Simulation summary

According to TASK on r2SCAN+rVV10 geometries, (001)-oriented polar orthorhombic Hf0.5Zr0.5O2 (space group Pca2_1) between short-circuited titanium-terminated TiN(111) electrodes (8 cation planes thick, ordered alloy, rock-salt TiN strained to fit the film, abrupt single-domain model, polarization counted from cubic fluorite, with W in place of all the outermost cations and 1 O added for each outermost cation at its top interface, polarized away from the top interface) (remark: the same calculation in HSE06 missed its lab check; the film became distorted at an interface) has a Φn (P pointing away from the interface) of 2.61 eV, an electron Schottky barrier height with polarization pointing toward the interface of 0.55 eV, a Schottky barrier for holes ΦBp (P away from the contact) of 2.71 eV and a hole barrier Φh at the interface with positive bound polarization charge of 4.78 eV.